Relaxed structures from a DFT study of these cases:
- an inhibitor layer of butanethiol (bound by BuSH → C4H9S* + ½ H2) on bare Ru(10-10)
- a full inhibitor layer of butanethiol (bound by BuSH → C4H9S* + ½ H2) on bare Ru(10-10)

They can include metastable forms and reference structures, such as a clean host or a free molecule. Learned potentials proposed many of the starting structures, and made any amorphous part.

A slab (C4H9Ru64S, net moment 0.2 μB), relaxed in r2SCAN+rVV10 with the first 32 atoms held:
78
Lattice="10.788 0 0 -5.394 8.5036 0 0 0 27.5" pbc="T T F"
Ru 0 1.063 6
Ru 2.697 1.063 6
Ru 5.394 1.063 6
Ru 8.091 1.063 6
Ru -2.697 5.315 6
Ru 0 5.315 6
Ru 2.697 5.315 6
Ru 5.394 5.315 6
Ru -1.349 3.189 6.779
Ru 1.349 3.189 6.779
Ru 4.046 3.189 6.779
Ru 6.743 3.189 6.779
Ru -4.045 7.441 6.779
Ru -1.348 7.441 6.779
Ru 1.349 7.441 6.779
Ru 4.046 7.441 6.779
Ru 1.349 1.063 8.336
Ru 4.045 1.063 8.336
Ru 6.743 1.063 8.336
Ru 9.44 1.063 8.336
Ru -1.349 5.315 8.336
Ru 1.349 5.315 8.336
Ru 4.046 5.315 8.336
Ru 6.743 5.315 8.336
Ru 0 3.189 9.114
Ru 2.697 3.189 9.114
Ru 5.394 3.189 9.114
Ru 8.091 3.189 9.114
Ru -2.697 7.441 9.114
Ru 0 7.441 9.114
Ru 2.697 7.441 9.114
Ru 5.394 7.441 9.114
Ru -0.002 1.055 10.704
Ru 2.696 1.057 10.701
Ru 5.395 1.064 10.701
Ru 8.093 1.063 10.704
Ru -2.697 5.326 10.703
Ru -0.002 5.313 10.703
Ru 2.697 5.314 10.701
Ru 5.393 5.326 10.701
Ru -1.332 7.443 11.443
Ru -1.348 3.187 11.478
Ru 1.344 3.189 11.477
Ru 4.046 3.189 11.472
Ru 6.743 3.187 11.468
Ru -4.047 7.446 11.483
Ru 1.349 7.439 11.474
Ru 4.034 7.439 11.452
Ru 4.042 1.04 13.004
Ru 9.447 1.033 13.007
Ru 1.345 1.077 13.005
Ru 6.739 1.058 13.008
Ru -1.351 5.333 13
Ru 1.351 5.316 13.011
Ru 4.051 5.328 13.012
Ru 6.744 5.307 12.989
Ru -0.001 3.197 13.694
Ru 2.71 3.192 13.682
Ru 5.377 3.186 13.678
Ru 8.084 3.186 13.676
Ru 0.021 7.44 13.699
Ru 2.679 7.436 13.704
Ru -2.721 7.46 13.744
Ru 5.426 7.435 13.766
H 6.442 4.947 15.725
S -3.997 7.319 15.696
H 8.05 3.26 15.769
H -0.208 3.798 15.819
H -1.79 5.625 15.844
C 6.937 5.629 16.429
H -0.628 2.201 16.532
C -0.749 3.279 16.643
C -2.209 3.697 16.657
C -2.403 5.209 16.654
H 6.357 5.648 17.354
H 8.055 3.228 17.497
H -0.231 3.595 17.553
H -2.02 5.635 17.587

A slab (C8H18Ru64S2), relaxed in r2SCAN+rVV10 with the first 32 atoms held:
92
Lattice="10.788 0 0 -5.394 8.5036 0 0 0 27.5" pbc="T T F"
Ru 0 1.063 6
Ru 2.697 1.063 6
Ru 5.394 1.063 6
Ru 8.091 1.063 6
Ru -2.697 5.315 6
Ru 0 5.315 6
Ru 2.697 5.315 6
Ru 5.394 5.315 6
Ru -1.349 3.189 6.779
Ru 1.349 3.189 6.779
Ru 4.046 3.189 6.779
Ru 6.743 3.189 6.779
Ru -4.045 7.441 6.779
Ru -1.348 7.441 6.779
Ru 1.349 7.441 6.779
Ru 4.046 7.441 6.779
Ru 1.349 1.063 8.336
Ru 4.045 1.063 8.336
Ru 6.743 1.063 8.336
Ru 9.44 1.063 8.336
Ru -1.349 5.315 8.336
Ru 1.349 5.315 8.336
Ru 4.046 5.315 8.336
Ru 6.743 5.315 8.336
Ru 0 3.189 9.114
Ru 2.697 3.189 9.114
Ru 5.394 3.189 9.114
Ru 8.091 3.189 9.114
Ru -2.697 7.441 9.114
Ru 0 7.441 9.114
Ru 2.697 7.441 9.114
Ru 5.394 7.441 9.114
Ru -0.001 1.053 10.706
Ru 2.695 1.067 10.703
Ru 5.395 1.075 10.704
Ru 8.092 1.061 10.708
Ru -2.696 5.327 10.704
Ru 0.001 5.313 10.708
Ru 2.696 5.305 10.706
Ru 5.392 5.318 10.703
Ru -1.348 3.185 11.478
Ru 1.333 3.187 11.465
Ru 4.043 3.194 11.484
Ru 6.76 3.19 11.452
Ru -4.048 7.446 11.484
Ru -1.331 7.442 11.452
Ru 1.349 7.436 11.478
Ru 4.03 7.439 11.465
Ru 4.044 1.037 12.986
Ru 9.451 1.04 13.009
Ru 1.349 1.089 13.008
Ru 6.736 1.07 12.998
Ru -1.355 5.322 12.998
Ru 1.36 5.292 13.009
Ru 4.046 5.341 13.008
Ru 6.741 5.289 12.986
Ru -0.014 3.194 13.701
Ru 2.735 3.186 13.749
Ru 5.361 3.205 13.72
Ru 8.1 3.185 13.681
Ru 0.009 7.437 13.681
Ru 2.683 7.446 13.701
Ru 5.431 7.438 13.749
Ru -2.73 7.457 13.72
S 4.094 3.105 15.691
S -3.997 7.356 15.691
H 3.76 0.731 15.754
H 8.088 3.315 15.807
H 6.457 4.982 15.754
H -0.003 7.567 15.807
H 6.31 1.419 15.852
H -0.186 3.841 15.868
H -1.782 5.671 15.851
H 2.511 8.092 15.869
C 4.251 1.425 16.444
C 6.948 5.677 16.444
H -0.598 2.268 16.619
H 2.098 6.52 16.622
C 5.701 1.018 16.673
C -0.726 3.349 16.705
C -2.189 3.759 16.7
C -2.39 5.269 16.673
C 1.97 7.6 16.706
C 0.507 8.011 16.7
H 3.67 1.448 17.37
H 6.367 5.7 17.37
H 8.067 3.3 17.541
H -0.025 7.552 17.541
H 6.087 1.462 17.598
H -0.215 3.688 17.61
H -2.004 5.713 17.597
H 2.481 7.941 17.611

A slab (C12H27Ru64S3, net moment 0.7 μB), relaxed in r2SCAN+rVV10 with the first 32 atoms held:
106
Lattice="10.788 0 0 -5.394 8.5036 0 0 0 27.5" pbc="T T F"
Ru 0 1.063 6
Ru 2.697 1.063 6
Ru 5.394 1.063 6
Ru 8.091 1.063 6
Ru -2.697 5.315 6
Ru 0 5.315 6
Ru 2.697 5.315 6
Ru 5.394 5.315 6
Ru -1.349 3.189 6.779
Ru 1.349 3.189 6.779
Ru 4.046 3.189 6.779
Ru 6.743 3.189 6.779
Ru -4.045 7.441 6.779
Ru -1.348 7.441 6.779
Ru 1.349 7.441 6.779
Ru 4.046 7.441 6.779
Ru 1.349 1.063 8.336
Ru 4.045 1.063 8.336
Ru 6.743 1.063 8.336
Ru 9.44 1.063 8.336
Ru -1.349 5.315 8.336
Ru 1.349 5.315 8.336
Ru 4.046 5.315 8.336
Ru 6.743 5.315 8.336
Ru 0 3.189 9.114
Ru 2.697 3.189 9.114
Ru 5.394 3.189 9.114
Ru 8.091 3.189 9.114
Ru -2.697 7.441 9.114
Ru 0 7.441 9.114
Ru 2.697 7.441 9.114
Ru 5.394 7.441 9.114
Ru -0.001 1.051 10.709
Ru 2.695 1.053 10.707
Ru 5.394 1.063 10.706
Ru 8.091 1.064 10.705
Ru -2.696 5.314 10.706
Ru 0 5.325 10.708
Ru 2.697 5.324 10.707
Ru 5.393 5.309 10.705
Ru -4.043 7.439 11.429
Ru 1.356 7.44 11.429
Ru -1.336 3.19 11.455
Ru 1.347 3.191 11.477
Ru 4.022 3.188 11.456
Ru 6.743 3.184 11.484
Ru -1.348 7.44 11.486
Ru 4.045 7.435 11.488
Ru 1.356 1.04 13.003
Ru 6.749 1.014 13.005
Ru 4.051 1.086 13
Ru 9.433 1.085 12.991
Ru -1.357 5.292 13
Ru 4.05 5.29 13.007
Ru 1.352 5.358 13.003
Ru 6.74 5.362 12.989
Ru 0.005 3.188 13.673
Ru 2.677 3.193 13.688
Ru 5.42 3.162 13.716
Ru 8.047 3.198 13.721
Ru -2.657 7.443 13.748
Ru -0.025 7.428 13.742
Ru 5.365 7.432 13.735
Ru 2.742 7.439 13.762
S 6.709 3.174 15.659
S -1.321 7.3 15.672
S 4.104 7.545 15.699
H 9.078 1.4 15.781
H -0.152 3.129 15.776
H 6.599 5.575 15.783
H 0.89 0.811 15.878
H 2.39 2.789 15.918
H 4.127 1.188 15.994
C 9.608 0.722 16.456
C 6.505 4.776 16.525
C 4.175 0.33 16.672
C 0.251 1.2 16.682
C 0.362 2.722 16.687
C 1.792 3.229 16.744
H 1.846 4.316 16.665
H 6.302 0.493 16.837
H 5.473 4.787 16.891
H -2.272 4.955 17.233
H 3.283 0.331 17.307
H 9.042 0.662 17.389
C 5.444 0.353 17.504
H -0.23 3.157 17.501
H 0.646 0.798 17.622
C 7.502 4.965 17.649
H -3.554 7.087 17.602
H 2.294 2.915 17.664
H 0.192 7.888 17.999
H 5.217 2.417 18.058
H 7.435 4.139 18.366
C -3.533 6.294 18.357
C 5.403 1.458 18.554
H 7.536 1.771 18.706
H 6.258 6.282 18.813
H -1.483 6.629 18.956
H 4.554 1.284 19.225
C 6.692 1.536 19.359
C -2.477 6.6 19.409
H 6.905 0.583 19.85
H -2.655 7.563 19.893
H 6.642 2.307 20.131
H -2.462 5.833 20.188

A slab (C16H36Ru64S4), relaxed in r2SCAN+rVV10 with the first 32 atoms held:
120
Lattice="10.788 0 0 -5.394 8.5036 0 0 0 27.5" pbc="T T F"
Ru 0 1.063 6
Ru 2.697 1.063 6
Ru 5.394 1.063 6
Ru 8.091 1.063 6
Ru -2.697 5.315 6
Ru 0 5.315 6
Ru 2.697 5.315 6
Ru 5.394 5.315 6
Ru -1.349 3.189 6.779
Ru 1.349 3.189 6.779
Ru 4.046 3.189 6.779
Ru 6.743 3.189 6.779
Ru -4.045 7.441 6.779
Ru -1.348 7.441 6.779
Ru 1.349 7.441 6.779
Ru 4.046 7.441 6.779
Ru 1.349 1.063 8.336
Ru 4.045 1.063 8.336
Ru 6.743 1.063 8.336
Ru 9.44 1.063 8.336
Ru -1.349 5.315 8.336
Ru 1.349 5.315 8.336
Ru 4.046 5.315 8.336
Ru 6.743 5.315 8.336
Ru 0 3.189 9.114
Ru 2.697 3.189 9.114
Ru 5.394 3.189 9.114
Ru 8.091 3.189 9.114
Ru -2.697 7.441 9.114
Ru 0 7.441 9.114
Ru 2.697 7.441 9.114
Ru 5.394 7.441 9.114
Ru 0 1.063 10.711
Ru 2.698 1.063 10.711
Ru 5.394 1.063 10.711
Ru 8.092 1.063 10.711
Ru -2.697 5.315 10.711
Ru 0.001 5.315 10.711
Ru 2.697 5.315 10.711
Ru 5.395 5.315 10.711
Ru -1.348 3.192 11.425
Ru 4.046 3.192 11.425
Ru -4.045 7.443 11.425
Ru 1.349 7.443 11.425
Ru 1.349 3.193 11.487
Ru 6.743 3.193 11.487
Ru -1.348 7.444 11.487
Ru 4.046 7.444 11.487
Ru 1.349 1.019 12.999
Ru 6.743 1.019 12.999
Ru 4.045 1.107 13.008
Ru 9.439 1.107 13.008
Ru -1.348 5.27 12.999
Ru 4.046 5.27 12.999
Ru 1.348 5.359 13.008
Ru 6.742 5.359 13.008
Ru 0.035 3.189 13.735
Ru 2.663 3.193 13.733
Ru 5.429 3.189 13.735
Ru 8.057 3.193 13.733
Ru -2.662 7.441 13.735
Ru -0.034 7.445 13.733
Ru 2.732 7.441 13.735
Ru 5.36 7.445 13.733
S 1.35 3.283 15.659
S 6.744 3.283 15.659
S -1.347 7.535 15.659
S 4.047 7.535 15.659
H 1.349 0.883 15.985
H 6.743 0.883 15.985
H -1.348 5.135 15.985
H 4.046 5.135 15.985
C 1.382 1.746 16.657
C 6.776 1.746 16.657
C -1.315 5.998 16.657
C 4.079 5.998 16.657
H 3.499 1.619 16.913
H 8.893 1.619 16.913
H 0.802 5.87 16.913
H 6.196 5.87 16.913
H 0.46 1.76 17.246
H 5.854 1.76 17.246
H -2.237 6.012 17.246
H 3.157 6.012 17.246
C 2.611 1.726 17.547
C 8.005 1.726 17.547
C -0.086 5.978 17.547
C 5.308 5.978 17.547
H 2.707 2.685 18.068
H 8.101 2.685 18.068
H -0.271 3.896 18.051
H 5.122 3.896 18.051
H 0.01 6.937 18.068
H 5.404 6.937 18.068
H -2.968 8.148 18.051
H 2.426 8.147 18.051
C 2.56 0.599 18.571
C 7.954 0.599 18.571
C -0.137 4.851 18.571
C 5.257 4.85 18.571
H 4.7 0.407 18.799
H 10.094 0.406 18.799
H 2.003 4.658 18.799
H 7.397 4.658 18.799
H 1.678 0.73 19.21
H 7.073 0.73 19.21
H -1.019 4.982 19.21
H 4.376 4.982 19.21
C 3.818 0.556 19.426
C 9.212 0.556 19.426
C 1.121 4.808 19.426
C 6.515 4.808 19.426
H 3.954 1.497 19.968
H 9.348 1.496 19.968
H 1.257 5.748 19.968
H 6.652 5.748 19.967
H 1.09 3.998 20.159
H 6.484 3.998 20.159
H 3.787 8.25 20.159
H -1.607 8.25 20.159

A slab (C20H45Ru64S5, net moment 1.6 μB), relaxed in r2SCAN+rVV10 with the first 32 atoms held:
134
Lattice="10.788 0 0 -5.394 8.5036 0 0 0 27.5" pbc="T T F"
Ru 0 1.063 6
Ru 2.697 1.063 6
Ru 5.394 1.063 6
Ru 8.091 1.063 6
Ru -2.697 5.315 6
Ru 0 5.315 6
Ru 2.697 5.315 6
Ru 5.394 5.315 6
Ru -1.349 3.189 6.779
Ru 1.349 3.189 6.779
Ru 4.046 3.189 6.779
Ru 6.743 3.189 6.779
Ru -4.045 7.441 6.779
Ru -1.348 7.441 6.779
Ru 1.349 7.441 6.779
Ru 4.046 7.441 6.779
Ru 1.349 1.063 8.336
Ru 4.045 1.063 8.336
Ru 6.743 1.063 8.336
Ru 9.44 1.063 8.336
Ru -1.349 5.315 8.336
Ru 1.349 5.315 8.336
Ru 4.046 5.315 8.336
Ru 6.743 5.315 8.336
Ru 0 3.189 9.114
Ru 2.697 3.189 9.114
Ru 5.394 3.189 9.114
Ru 8.091 3.189 9.114
Ru -2.697 7.441 9.114
Ru 0 7.441 9.114
Ru 2.697 7.441 9.114
Ru 5.394 7.441 9.114
Ru -0.006 1.061 10.712
Ru 2.701 1.059 10.694
Ru 5.389 1.071 10.697
Ru 8.094 1.062 10.702
Ru -2.692 5.309 10.706
Ru 0.004 5.317 10.696
Ru 2.691 5.323 10.686
Ru 5.416 5.317 10.678
Ru 4.034 3.197 11.444
Ru -1.348 3.176 11.504
Ru 1.332 3.178 11.453
Ru 6.75 3.183 11.47
Ru -1.348 7.43 11.458
Ru 1.343 7.437 11.476
Ru 4.06 7.438 11.468
Ru -4.044 7.457 11.482
Ru 1.297 5.309 12.944
Ru 6.736 1.049 12.982
Ru 1.387 1.065 13.034
Ru 4.064 1.064 12.972
Ru 9.413 1.06 13.043
Ru -1.356 5.289 13.04
Ru 4.095 5.318 12.974
Ru 6.73 5.33 12.977
Ru 5.424 3.179 13.692
Ru -2.689 7.467 13.745
Ru 0.004 7.526 13.746
Ru -0.032 3.188 13.77
Ru 2.726 3.24 13.759
Ru 7.998 3.177 13.764
Ru 2.667 7.411 13.823
Ru 5.465 7.418 13.766
S 2.862 5.305 14.907
S -1.324 6.248 15.122
S 9.475 0.14 15.171
S 1.487 1.973 15.172
S 6.553 3.257 15.702
H 2.995 0.553 16.345
H 6.722 0.907 16.344
H 5.067 1.473 16.301
C 2.035 0.985 16.641
C 6.071 1.736 16.64
H -2.366 4.732 16.582
C 3.519 5.276 16.625
H 1.313 0.168 16.724
H 8.539 1.71 16.704
H -0.498 1.759 16.709
H 4.032 4.316 16.716
H -0.601 4.595 16.675
C -1.439 5.299 16.689
H 4.261 6.078 16.678
C 9.432 1.088 16.756
H 1.631 4.675 17.436
H 1.894 6.407 17.447
C 2.391 5.443 17.619
H -2.017 7.106 17.685
H 2.968 2.511 17.828
C 2.114 1.83 17.9
C -1.437 6.203 17.907
H 4.954 8.041 17.932
C 9.467 0.191 17.974
H 1.223 2.467 17.971
H 3.204 8.031 17.968
C 6.107 2.02 18.133
H 6.866 4.986 18.14
H -0.415 6.526 18.115
H 7.043 2.53 18.39
H 5.312 2.732 18.388
H 5.064 0.221 18.655
H 6.797 0.088 18.76
C 5.96 0.76 18.975
H 3.139 0.397 19.146
C 2.881 5.343 19.058
C -2.051 5.514 19.13
C 7.213 5.461 19.061
H -3.99 6.472 19.085
H 1.4 0.258 19.176
C 2.218 0.985 19.168
H -0.43 1.676 19.244
H 3.363 4.37 19.201
H -1.642 4.5 19.219
H 3.663 6.09 19.232
C 9.495 1.004 19.267
H 8.616 1.651 19.303
H 0.964 4.779 19.897
H 6.79 4.905 19.901
H -1.742 6.048 20.035
H 1.297 6.506 19.975
C 1.754 5.517 20.066
C 2.171 1.815 20.444
C 9.543 0.14 20.519
C 5.896 1.045 20.469
H 1.226 2.356 20.529
H 2.971 2.557 20.464
H 5.013 7.973 20.507
H 3.252 8.024 20.601
H 5.045 1.685 20.709
H 6.799 1.558 20.81
H 5.796 0.127 21.053
H 2.106 5.402 21.093
H 2.277 1.186 21.33
H 9.608 0.751 21.421

A slab (C24H54Ru64S6, net moment 0.2 μB), relaxed in r2SCAN+rVV10 with the first 32 atoms held:
148
Lattice="10.788 0 0 -5.394 8.5036 0 0 0 27.5" pbc="T T F"
Ru 0 1.063 6
Ru 2.697 1.063 6
Ru 5.394 1.063 6
Ru 8.091 1.063 6
Ru -2.697 5.315 6
Ru 0 5.315 6
Ru 2.697 5.315 6
Ru 5.394 5.315 6
Ru -1.349 3.189 6.779
Ru 1.349 3.189 6.779
Ru 4.046 3.189 6.779
Ru 6.743 3.189 6.779
Ru -4.045 7.441 6.779
Ru -1.348 7.441 6.779
Ru 1.349 7.441 6.779
Ru 4.046 7.441 6.779
Ru 1.349 1.063 8.336
Ru 4.045 1.063 8.336
Ru 6.743 1.063 8.336
Ru 9.44 1.063 8.336
Ru -1.349 5.315 8.336
Ru 1.349 5.315 8.336
Ru 4.046 5.315 8.336
Ru 6.743 5.315 8.336
Ru 0 3.189 9.114
Ru 2.697 3.189 9.114
Ru 5.394 3.189 9.114
Ru 8.091 3.189 9.114
Ru -2.697 7.441 9.114
Ru 0 7.441 9.114
Ru 2.697 7.441 9.114
Ru 5.394 7.441 9.114
Ru 0 1.056 10.715
Ru 2.7 1.06 10.7
Ru 5.392 1.077 10.695
Ru 8.097 1.07 10.7
Ru -2.711 5.314 10.682
Ru 0.001 5.304 10.682
Ru 2.7 5.317 10.677
Ru 5.416 5.329 10.689
Ru 1.349 3.185 11.448
Ru -1.346 7.426 11.43
Ru 1.358 7.432 11.446
Ru -1.354 3.174 11.504
Ru 4.043 3.204 11.456
Ru 6.744 3.179 11.471
Ru 4.062 7.431 11.467
Ru -4.051 7.468 11.498
Ru 1.313 5.317 12.912
Ru 4.067 1.039 12.974
Ru 6.719 1.014 12.966
Ru 9.442 1.063 13.012
Ru -1.44 5.294 12.978
Ru 4.114 5.315 13.003
Ru 6.748 5.298 12.985
Ru 1.383 1.106 13.063
Ru 5.421 3.159 13.706
Ru -2.664 7.487 13.704
Ru -0.012 7.461 13.71
Ru 7.989 3.121 13.772
Ru 2.73 3.278 13.761
Ru 2.647 7.383 13.836
Ru -0.037 3.236 13.865
Ru 5.517 7.438 13.89
S -0.18 5.411 14.865
S 9.401 0.213 15.096
S 3.062 5.268 15.058
S 1.563 2.017 15.234
S 6.555 2.723 15.673
S -3.753 7.282 15.717
H 5.28 0.712 16.027
H 6.991 0.382 16.216
H -2.621 5.232 16.276
H 3.209 0.795 16.419
H 6.446 5.06 16.361
C 6.202 1.094 16.475
H 4.648 4.305 16.538
C 3.997 5.177 16.641
C -3.528 5.721 16.629
C 9.476 1.002 16.75
H -0.392 1.582 16.736
C 2.624 1.662 16.733
C -0.181 5.791 16.671
H 4.611 6.078 16.679
H 8.644 1.709 16.772
H 3.287 2.524 16.816
H 0.77 6.315 16.8
H -0.987 6.519 16.787
H 0.492 3.898 17.38
H -1.24 4.077 17.419
C -0.304 4.611 17.607
H 2.392 4.226 17.713
H 1.213 0.511 17.83
H 4.911 7.84 17.802
H 3.163 7.858 17.756
C 3.095 5.049 17.855
C 4.04 8.498 17.875
C 6.085 1.323 17.974
C 1.845 1.385 17.999
H 2.492 5.954 17.974
C -3.525 6.006 18.122
H 5.209 1.952 18.168
H 1.188 2.226 18.234
H 6.944 1.909 18.314
H 6.373 6.595 18.373
H -2.675 6.651 18.384
H -0.266 7.964 18.474
H 1.464 7.923 18.609
H 6.42 4.126 18.673
H 8.147 4.147 18.75
C 5.987 0.05 18.805
H 3.463 0.321 18.886
H 4.504 3.897 18.974
C 7.264 4.745 18.975
C 3.917 4.809 19.117
C -0.21 5.089 19.059
C 9.42 0.673 19.241
C 2.766 1.107 19.18
H 0.731 5.632 19.182
H 4.641 5.62 19.218
H -0.997 5.824 19.245
H -0.47 1.283 19.337
H 8.579 1.37 19.292
H 3.374 1.994 19.385
H 0.486 3.243 19.951
H -1.25 3.474 20.086
C -0.29 3.99 20.107
C 5.891 0.328 20.299
H -3.92 8.259 20.267
C 2.042 0.67 20.445
H 2.461 3.803 20.372
C 3.115 4.676 20.401
H 4.794 7.505 20.391
H 3.036 7.603 20.354
C 3.95 8.197 20.401
H 5.022 0.945 20.533
C 7.199 5.035 20.467
H 2.487 5.55 20.585
H 6.774 0.863 20.654
H 6.295 5.595 20.723
H 1.343 1.43 20.804
H -2.734 5.634 20.793
H 0.415 7.906 20.875
H 7.194 4.115 21.057
H -0.153 4.4 21.111
H 2.75 0.467 21.252
H 3.78 4.561 21.26
H 9.355 0.214 21.362

A slab (C28H63Ru64S7, net moment 0.1 μB), relaxed in r2SCAN+rVV10 with the first 32 atoms held:
162
Lattice="10.788 0 0 -5.394 8.5036 0 0 0 27.5" pbc="T T F"
Ru 0 1.063 6
Ru 2.697 1.063 6
Ru 5.394 1.063 6
Ru 8.091 1.063 6
Ru -2.697 5.315 6
Ru 0 5.315 6
Ru 2.697 5.315 6
Ru 5.394 5.315 6
Ru -1.349 3.189 6.779
Ru 1.349 3.189 6.779
Ru 4.046 3.189 6.779
Ru 6.743 3.189 6.779
Ru -4.045 7.441 6.779
Ru -1.348 7.441 6.779
Ru 1.349 7.441 6.779
Ru 4.046 7.441 6.779
Ru 1.349 1.063 8.336
Ru 4.045 1.063 8.336
Ru 6.743 1.063 8.336
Ru 9.44 1.063 8.336
Ru -1.349 5.315 8.336
Ru 1.349 5.315 8.336
Ru 4.046 5.315 8.336
Ru 6.743 5.315 8.336
Ru 0 3.189 9.114
Ru 2.697 3.189 9.114
Ru 5.394 3.189 9.114
Ru 8.091 3.189 9.114
Ru -2.697 7.441 9.114
Ru 0 7.441 9.114
Ru 2.697 7.441 9.114
Ru 5.394 7.441 9.114
Ru 0.006 1.056 10.686
Ru 2.699 1.058 10.677
Ru 5.415 1.075 10.692
Ru 8.097 1.062 10.712
Ru -2.687 5.302 10.707
Ru 0.004 5.325 10.706
Ru 2.697 5.32 10.694
Ru 5.402 5.309 10.721
Ru -1.35 3.18 11.443
Ru 1.362 3.185 11.427
Ru 4.057 3.181 11.469
Ru 6.754 3.194 11.49
Ru -4.052 7.434 11.453
Ru 1.364 7.443 11.461
Ru 4.05 7.429 11.473
Ru -1.354 7.451 11.451
Ru 1.302 1.065 12.924
Ru 1.347 5.283 12.938
Ru 6.732 1.043 12.958
Ru 4.064 1.065 13.006
Ru 9.441 1.051 13.029
Ru -1.345 5.335 12.99
Ru 4.014 5.324 13.021
Ru 6.794 5.309 13.008
Ru 0.009 3.166 13.668
Ru 0.004 7.454 13.689
Ru 2.628 3.141 13.815
Ru 8.135 3.148 13.832
Ru 5.427 3.223 13.84
Ru 5.411 7.403 13.806
Ru -2.687 7.499 13.783
Ru 2.595 7.402 13.862
S 2.818 1.093 15.012
S 3.958 4.45 15.14
S 9.487 0.155 15.208
S -1.08 4.226 15.346
S -3.885 6.22 15.301
S 6.729 2.091 15.373
S 1.119 6.616 15.513
H 4.204 2.219 16.586
H 0.633 2.998 16.576
H 4.18 6.311 16.574
H 6.633 0.183 16.726
H 4.352 0.47 16.729
C 3.64 1.293 16.69
H -4.912 8.276 16.749
C 10.403 0.421 16.83
H -0.049 1.45 16.754
C 0.011 3.851 16.845
H 7.332 3.955 16.776
H 0.67 4.717 16.809
C 4.226 5.245 16.792
H -2.035 5.961 16.766
C -2.948 6.543 16.902
H -2.668 7.588 16.854
C 7.232 2.89 16.968
H 5.263 4.992 16.997
C 1.312 7.639 17.019
H 8.233 2.485 17.091
H 2.341 7.455 17.306
H 1.988 2.147 17.767
H 2.103 0.428 17.948
C 2.704 1.333 17.897
H 3.101 3.785 17.912
H 2.372 5.366 17.879
C 3.33 4.849 17.956
C 9.626 0.171 18.107
H 8.709 0.764 18.12
H 6.021 1.544 18.123
H 5.473 3.191 18.146
H 3.91 7.636 18.134
H -0.563 7.775 18.092
C 6.371 2.575 18.175
C -0.683 3.727 18.183
H -1.5 4.45 18.234
H 6.848 5.15 18.206
C -3.667 6.204 18.19
H 0.165 6.21 18.153
H 6.179 6.751 18.248
C 0.401 7.274 18.179
H -1.153 2.752 18.281
H 4.299 0.801 19.234
C 3.47 1.51 19.216
H 3.945 2.489 19.219
H 0.021 1.471 19.346
H 1.099 3.242 19.273
H 4.984 4.661 19.311
H 0.704 4.92 19.32
C 4.029 5.188 19.281
H 4.303 6.243 19.275
H -4.83 8.336 19.332
C 10.451 0.443 19.362
C 0.257 3.929 19.368
H -1.899 5.918 19.381
C -2.816 6.51 19.419
H -2.479 7.544 19.366
H 6.767 0.181 19.469
H 7.981 2.105 19.5
C 7.127 2.785 19.489
H 7.569 3.782 19.5
H 2.031 7.087 19.541
C 1.084 7.632 19.498
C 2.686 1.357 20.518
H 1.85 2.051 20.595
C 3.277 4.891 20.572
C 9.72 0.171 20.673
H 2.279 0.356 20.651
C -0.41 3.749 20.727
H 3.009 3.84 20.657
H 2.357 5.469 20.664
C -3.519 6.266 20.75
H 8.81 0.767 20.769
H 5.898 1.578 20.827
C 6.323 2.58 20.768
H -0.822 2.747 20.848
H 6.359 6.862 20.842
C 0.293 7.366 20.772
H 4.031 7.628 20.766
H -0.634 7.942 20.807
H 5.496 3.288 20.852
H -1.235 4.452 20.864
H 6.98 5.221 20.87
H 0.021 6.315 20.87
H 3.348 1.553 21.366
H 3.905 5.141 21.432
H 10.362 0.409 21.526
H 0.303 3.915 21.538
H 6.963 2.72 21.644
H -2.867 6.526 21.588
H 0.882 7.637 21.653
